According to ωB97X-D3(BJ), the transition state of the gas-phase abstraction Ti(N(CH3)2)2Cl2 + H → Ti(N(CH3)2)2Cl + HCl (doublet path) has an imaginary frequency ν‡ (absolute value) of 2386 cm^-1, a length of the extra titanium-hydrogen bond connecting the two reaction partners of 3.30 Å, a Ti-H Mayer bond order (extra bond between the reactants) of 0.19, a Hirshfeld fragment charge (first reactant) of 0.00 e and a sum of atomic spin populations over the first reactant of 0.57.
At the PBEsol level, randomly placed Ta atoms on Cu sites in Cu in Fm-3m (2.9 per 100 lattice sites) shows a theoretical density of 9.64 g/cm3 and a volume change relative to the perfect crystal with the same number of lattice sites (uncertainty at least 0.5 percentage points) of 2.3 %.
At the rev-vdW-DF2//r²SCAN+rVV10 level, the ligand transfer F* + AlH(CH3)2 → H* + AlF(CH3)2, which hands H to a top Al atom (originally bonded to 2 O and 2 F) on fluorinated α-Al₂O₃(0001) with 10.2 F/nm² (1.37 nm² supercell) (remark: not checked against measurements; the starting site has a lower form) shows an E_ads before reaction (negative = bound) of -1.64 eV, an overall reaction energy, separated reactants to separated products of -0.29 eV, a reaction energy from the separated reactants to the adsorbed products, before desorption of -1.93 eV and an energy of the desorbed gaseous product relative to its adsorbed state of 1.64 eV.
According to G0W0@ωB97X-D3(BJ)//ωB97X-D3(BJ), gaseous AlMe(NEt2) (name: (diethylamido)(methyl)aluminium) (remark: not checked against measurements) has a binding energy of occupied level 1 counted down from the HOMO, degenerate levels counted once of 7.4 eV, a binding energy of occupied level 2 counted down from the HOMO, degenerate levels counted once of 8.4 eV, a binding energy of occupied level 3 counted down from the HOMO, degenerate levels counted once of 10.5 eV, a binding energy of occupied level 4 counted down from the HOMO, degenerate levels counted once of 10.8 eV, a binding energy of occupied level 5 counted down from the HOMO, degenerate levels counted once of 11.8 eV and a binding energy of occupied level 6 counted down from the HOMO, degenerate levels counted once of 12.1 eV.
At the binary-encounter-Bethe (BEB) theory on Hartree-Fock orbitals with an ωB97M-V threshold level, gaseous WO2Me2 (name: dimethyldioxotungsten) (remark: not checked against measurements) shows a total electron-impact ionization cross section at 12 eV of 0.0734 Å².
According to scalar-relativistic r²SCAN, a pair of neutral Lu and Hg atoms in vacuum (lowest state found, positive when the dipole vector (− to +) points toward Hg) has a dipole moment with the atoms 1.6 Å apart of -4.10 D, a dipole moment with the atoms 1.8 Å apart of -0.79 D, a dipole moment with the atoms 2 Å apart of -0.75 D, a dipole moment with the atoms 2.2 Å apart of -0.71 D, a dipole moment with the atoms 2.4 Å apart of -0.73 D and a dipole moment with the atoms 2.6 Å apart of -0.79 D.
At the CCSD(T) with measured sublimation enthalpies and rev-vdW-DF2's formation energy of the solid level, the reaction Rh(CH2CHCH2)3(g) + AlH(CH3)2(g) → RhAl(s) + 11/3 CH3CHCH2(g) shows an enthalpy change of the reaction at 298 K of -4.00 eV.
At the RPBE on r²SCAN geometries level, vacancy-mediated migration of cadmium in N1 Ta1 in No. 187 (on the Ta sublattice, in a pair with one Ta vacancy) (remark: the same calculation in r2SCAN missed its lab check) shows an activation energy of diffusion at a fixed vacancy concentration of 2.85 eV.